tetragonal TaNi2Cu (P4/mmm, tetragonal) by PBEsol (remark: doubtful: the cell is unstable against strain in DFT) => elastic stiffness c11 186.7 GPa, elastic stiffness c12 222.1 GPa, elastic stiffness c13 205.3 GPa, elastic stiffness c33 267.8 GPa, elastic stiffness c44 71.97 GPa